- orthorhombic Ga3AlPBi3 (Pmm2, #25): DFT (r2SCAN) bulk modulus 51 GPa
- orthorhombic lithium cyanide (Pmmn, #59): DFT (LDA) bulk modulus 40 GPa
- Hf4InC2As (P-6m2): PET-OMat-S (machine-learned potential) bulk modulus 142 GPa
- monoclinic Ba2Pd2SeS3 (C2, #5): MACE-MPA-0+D3(BJ) (machine-learned potential) bulk modulus 46 GPa
- rhombohedral Al5Sb4As (R-3m, #166): PET-OMAD-S (machine-learned potential) bulk modulus 66 GPa
- SrVAlS4 (P4/nbm): PET-OMat-S (machine-learned potential) bulk modulus 32 GPa
- rhombohedral SbInF6 (R-3, #148): PET-MAD-S 1.6 (machine-learned potential) bulk modulus 15 GPa
- VMn2Ge (P4/mmm): SevenNet-0 (machine-learned potential) (remark: doubtful: it relaxed to a cell whose proportions differ from the given one's by over 8%) bulk modulus 154 GPa
- TiHfCr (Imma): DFT (PBEsol) bulk modulus 146 GPa
- orthorhombic W2IrRh3Al2 (Cmmm, #65): DFT (PBEsol) bulk modulus 273 GPa
- tetragonal LaIr2AsSi (I4mm, #107): DFT (PBEsol) bulk modulus 160 GPa
- monoclinic Cu2ZnSiSe2Te2 (C2, #5): PET-OMAD-S+D3(BJ) (machine-learned potential) bulk modulus 70 GPa
- monoclinic Fe2Pt3Pd7 (C2/m, #12): DFT (PBEsol) bulk modulus 222 GPa
- monoclinic PdPtTi2 (Pm, #6): MACE-MPA-0 (machine-learned potential) (remark: doubtful) bulk modulus 168 GPa
- trigonal InGa3As3Sb (P3m1, #156): SOGGA bulk modulus 61 GPa
- Co3Ni3Cu (Cm): MACE-MPA-0 (machine-learned potential) bulk modulus 198 GPa
- trigonal ScHf3C2Te2 (P-3m1, #164), P-3m1 configuration, 17% heteroatomic pairs: PET-MAD-S 1.6 (machine-learned potential) bulk modulus 129 GPa
- tetragonal MgCoMn2B (P4/mmm, #123): PET-OMat-S (machine-learned potential) bulk modulus 106 GPa
- orthorhombic VRuCoSi3 (Pmm2, #25): PET-OMat-S (machine-learned potential) bulk modulus 169 GPa
- YVNi2Sn2 (R3m): MACE-MPA-0 (machine-learned potential) bulk modulus 92 GPa
- tetragonal CoNi2Ga3 (P4/mmm, #123): SevenNet-0 (machine-learned potential) bulk modulus 158 GPa
- trigonal ZrMoN2 (P3m1, #156): PET-OMat-S (machine-learned potential) bulk modulus 264 GPa
- hexagonal RhGa2Al6 (P-62m, #189): HSE12s bulk modulus 92 GPa
- monoclinic Fe2Co3Pt4 (C2/m, #12): EAM (force field) bulk modulus 216 GPa
- Cs2NaFeBr6 (Fm-3m): DFT (PBEsol) (remark: not the ground state) bulk modulus 19 GPa
- orthorhombic Li2HgSiS2Se2 (Fmm2, #42): DFT (r2SCAN) bulk modulus 40 GPa
- PtIn4 (Im-3m): HSEsol bulk modulus 75 GPa
- cubic FeCu7 (Fm-3m, #225): MACE-MPA-0 (machine-learned potential) bulk modulus 133 GPa
- tetragonal In3Ga2Sb5 (I-4m2, #119): SevenNet-l3i5 (machine-learned potential) bulk modulus 33 GPa
- rhombohedral CsNa2Bi (R-3m, #166): DFT (PBEsol) bulk modulus 9 GPa
- Zr6VCrMn8 (I4/mmm): DFT (PBEsol) (remark: doubtful) bulk modulus 159 GPa
- tetragonal Pt4Ni4Ga (I4/mmm, #139): DFT (r2SCAN) bulk modulus 227 GPa